Zn-doped CuI (10^17 cm⁻³) grown at 350 °C with an anion share of 0.77; HSE (33% exact exchange) defect energies in mass action; log10 hole carrier concentration (cm-3): 20.18
aluminum-doped 4H-SiC with a doping concentration of 10^17.58 cm⁻³, annealed at 1400 °C after growth at 1400 °C, an anion share of 1 and a hydrogen pressure of 10^−1 bar; VASP (PBEsol with hybrid band edges) (remark: hydrogen from H2 or its compound with the anion, whichever gives it the lower chemical potential); log10 hole carrier concentration (cm-3): 15.61; log₁₀ of the concentration of compensating charges in cm⁻³: 12.17; thermodynamic supersaturation: -0.899 eV
BAs, doped with 10^19.3 cm⁻³ Be, grown at 750 °C with anion share 1 and 10^−2 bar of hydrogen, annealed at 750 °C; VASP (PBEsol); log10 hole carrier concentration (cm-3): 19.30; acceptor binding energy: 0.0454 eV; thermodynamic supersaturation: -0.109 eV
Mg-doped InP (10^16.7 cm⁻³) grown at 1000 °C with an anion share of 0.7; VASP (PBEsol with hybrid band edges); log10 hole carrier concentration (cm-3): 16.65; log₁₀ of the concentration of compensating charges in cm⁻³: 15.69; log10 of the solid solubility limit in atoms/cm³: 19.05; thermodynamic supersaturation: -0.804 eV
10^20 cm⁻³ Ga-doped germanium grown at a temperature of 800 °C; HSE (25% exact exchange in Si, 33% in Ge) defect energies in mass action; log10 hole carrier concentration (cm-3): 20.00; thermodynamic supersaturation: -0.428 eV
MoS2, doped with 10^20.7 cm⁻³ Nb, grown at 700 °C with anion share 0.7; our DFT code (r²SCAN); log10 hole carrier concentration (cm-3): 20.70; acceptor binding energy: 0.0980 eV; log10 of the solid solubility limit in atoms/cm³: 20.52; thermodynamic supersaturation: 0.105 eV
ZnTe, doped with 10^19.3 cm⁻³ P and 10^18.8 cm⁻³ Cl, grown at 1000 °C with anion share 0.25; VASP (PBEsol); log10 hole carrier concentration (cm-3): 19.16; log10 of the solid solubility limit in atoms/cm³: 20.33; thermodynamic supersaturation: 0.224 eV
Be-doped GaAs (10^18.85 cm⁻³) grown at 900 °C with an anion share of 0.6; VASP (PBEsol with hybrid band edges); log10 hole carrier concentration (cm-3): 18.85; log₁₀ of the concentration of compensating charges in cm⁻³: 16.01; log10 of the solid solubility limit in atoms/cm³: 20.38; thermodynamic supersaturation: -0.685 eV
silicon alloyed with 20% germanium and grown at 900 °C with 10^19.15 gallium atoms per cubic centimeter; VASP (PBEsol with hybrid band edges); log10 hole carrier concentration (cm-3): 19.15; acceptor binding energy: 0.0361 eV
crystal of GaP with beryllium doping of 10^15.3 per cm³, thermally annealed at 550 °C following 1000 °C growth at anion share 0.57 under hydrogen at 10^−1 bar; VASP (PBEsol); log10 hole carrier concentration (cm-3): 15.28; log₁₀ of the concentration of compensating charges in cm⁻³: 13.93; thermodynamic supersaturation: -1.75 eV
P-doped ZnTe (10^19.8 cm⁻³) grown at 1000 °C with an anion share of 0.4; our DFT code (r²SCAN); log10 hole carrier concentration (cm-3): 19.80; acceptor binding energy: 0.0447 eV; log₁₀ of the concentration of compensating charges in cm⁻³: 14.36; thermodynamic supersaturation: -0.262 eV
Si:Ga,Sn grown at 1200 °C with [Ga] = 10^19.97 cm⁻³ and [Sn] = 10^20.7 cm⁻³; VASP (PBEsol); log10 hole carrier concentration (cm-3): 19.97; log₁₀ of the concentration of compensating charges in cm⁻³: 14.79; log10 of the solid solubility limit in atoms/cm³: 20.36; thermodynamic supersaturation: 0.0509 eV
Na-doped SnS (10^18.95 cm⁻³) grown at 495 °C with an anion share of 1; VASP (PBEsol with hybrid band edges); log10 hole carrier concentration (cm-3): 19.34; log₁₀ of the concentration of compensating charges in cm⁻³: 12.55; log10 of the solid solubility limit in atoms/cm³: 20.22; thermodynamic supersaturation: -0.374 eV
crystal of GaAs with zinc doping of 10^20.2 per cm³, thermally annealed at 500 °C following 700 °C growth at anion share 0.8 under hydrogen at 10^−2 bar; VASP (PBEsol); log10 hole carrier concentration (cm-3): 20.20; acceptor binding energy: 0.0212 eV; log₁₀ of the concentration of compensating charges in cm⁻³: 15.82; thermodynamic supersaturation: -0.284 eV
silicon alloyed with 47% germanium and grown at 900 °C with 10^20.18 gallium atoms per cubic centimeter; HSE (25% exact exchange in Si, 33% in Ge) defect energies in mass action; log10 hole carrier concentration (cm-3): 20.18; log10 of the solid solubility limit in atoms/cm³: 20.24; thermodynamic supersaturation: -0.0334 eV
Be-doped GaSb (10^18.4 cm⁻³) grown at 450 °C with an anion share of 0.55; HSE (33% exact exchange) defect energies in mass action; log10 hole carrier concentration (cm-3): 18.40; thermodynamic supersaturation: -0.324 eV